Calculated properties

Within a learned potential, Reuss's bound at 300 K, on a structure that the potential relaxed and DFT didn't, Tl2HgI4 (P21) is found to have a MLIP-predicted bulk modulus (Reuss average) at room temperature of 12.2 GPa.
Within a learned potential, Reuss's bound at 300 K, on a structure that the potential relaxed and DFT didn't, defect chalcopyrite cadmium indium telluride is found to have a MLIP-predicted bulk modulus (Reuss average) at room temperature of 29.8 GPa.
Within a learned potential, Reuss's bound at 300 K, on a structure that the potential relaxed and DFT didn't, Cs2La3SbTe4 (R-3m, rhombohedral) is found to have a MLIP-predicted bulk modulus (Reuss average) at room temperature of 31.4 GPa.
V2Be3Si (Cmcm, orthorhombic) was studied in PET-OMAD, Reuss's bound at 300 K (on a structure that the potential relaxed and DFT didn't), where its MLIP-predicted bulk modulus (Reuss average) at room temperature equals 156 GPa.
Within a learned potential, Reuss's bound at 300 K, on a structure that the potential relaxed and DFT didn't, NbNiB (Pnma) is found to have a MLIP-predicted bulk modulus (Reuss average) at room temperature of 257.4 GPa.
Within a learned potential, Reuss's bound at 300 K, on a structure that the potential relaxed and DFT didn't, Rb4I3Br (Pm-3m, cubic) is found to have a MLIP-predicted bulk modulus (Reuss average) at room temperature of 11.8 GPa.
NaBaTa2O6 (Fm-3m, cubic) was studied in a learned potential, Reuss's bound at 300 K, on a structure that the potential relaxed and DFT didn't, where its MLIP-predicted bulk modulus (Reuss average) at room temperature equals 202.8 GPa.
neodymium orthoarsenate (I41/amd, tetragonal) was studied in PET-OMat, Reuss's bound at 300 K (on a structure that the potential relaxed and DFT didn't), where its MLIP-predicted bulk modulus (Reuss average) at room temperature equals 106 GPa.